DFT results

Q: What does DFT (PBEsol) give for AlBPSb (space group #156)?
A: The V/N is 19.3 Å^3/atom.

Task: estimate the DFT (PBEsol) result for CoW2 (space group Fm-3m).
Answer: min. optical phonon freq. at Γ (imag. as negative) 118.9 cm^-1

Task: estimate the LDA (VWN) result for Ta2W3 intermetallic (space group #166).
Answer: DOS within ~0.2 eV of E_F 0.409 states/eV per atom

Q: What does DFT (PBEsol) give for zinc-blende cadmium sulfide?
A: The density ρ is 4.831 g/cm^3, the average nearest-neighbor distance is 2.527 Å, the lattice parameter a is 5.835 Å and the average of the 4 shortest interatomic distances from the Cd site is 2.527 Å.
When it is measured, the density is 4.82 g/cm³ (cubic) and a = 5.832 Å (cubic, 300 K).